| formula | symmetry | case | method | result | experiment |
|---|---|---|---|---|---|
| (110) orthorhombic LaSO surface | Cmce, #64 | 13.4 Å thin film | r2SCAN | conduction band minimum below the vacuum level 1.63 eV | - |
| orthorhombic tridymite (SiO2) | C2221 | (110) surface, 13.2 Å film | PBE | ionisation energy 6.49 eV | SiO2 (amorphous): ionisation energy = 9.4 eV |
| PtNiAl2 | P21 | (100) surface, 14.2 Å film | PBE | electronic DOS in a window of about ±0.2 eV centered on the Fermi energy 0.292 states/eV per atom | - |
| (111) fcc palladium surface | - | 4.5 Å thin film | revPBE | electronic DOS in a window of about ±0.2 eV centered on the Fermi energy 2.388 states/eV per atom | - |